First-principles data

According to BLYP, Ag2CdGeS3Se (Cm) has an electron effective mass of 0.10 electron masses.